Simulation summary

| Formula | Symmetry | Functional | Lattice constant a [Å] | Lattice constant b [Å] | Lattice constant c [Å] | Density [g/cm³] | Mean distance to the nearest neighbour [Å] | Shortest distance between two atoms [Å] |
|---|---|---|---|---|---|---|---|---|
| orthorhombic Rb2PdO2 | #71 | HSE06 | 3.174 | 6.232 | 9.099 | 5.708 | 2.391 | 2.061 |